According to r2SCAN + one-dimensional multiphonon theory with HSE06 coupling, a N–vacancy defect pair (NC–VC) in 4H-SiC (one C(h) and one C(k) site, total magnetic moment 0 μB in charge state +3 and 1 μB in charge state +2, metastable configuration for charge +2) (remark: the pair isn't bound at some charges; the repulsion is overstated; such values missed their lab check badly, and real capture can be far faster) has a hole capture cross-section σ$_{p}$ at room temperature via direct multiphonon emission, defect charge q = +2 before capture of 4.3e-20 cm².